low-density a-InGaZnO₄ (ρ = 5.53 g/cm³), Ga atom (neighbours O at 1.79, 1.85, 1.86 and 1.88 Å; nearest metal Ga at 2.99 Å; 2.33 Å from the defect) at interstitial H (charge +1; as a hydroxyl; nearest metals Ga at 2.3 Å, Zn at 2.6 Å, Zn at 2.7 Å, Ga at 2.9 Å and In at 3.1 Å) by LAK on r2SCAN geometries (remark: such values missed their lab check; a learned potential made the glass) → gallium-71 quadrupolar coupling C_Q -18.5 MHz, electric-field-gradient (EFG) asymmetry η 0.44